r2SCAN+rVV10 gives a slab model of the orthorhombic Pca21 HfO₂ (010) surface (free-standing, 2 cation layers) (polar axis c, in-plane lattice relaxed, with areas as cut, bare) (remark: not checked against measurements; the film left that phase as it relaxed, and what it became depends on the search) a second principal in-plane strain ε_II vs. bulk (positive = tensile) of -10.62 %, a major principal in-plane strain referenced to the bulk lattice, tension positive of 7.96 % and an energy gained by relaxing the in-plane lattice of 511.2 meV per cation.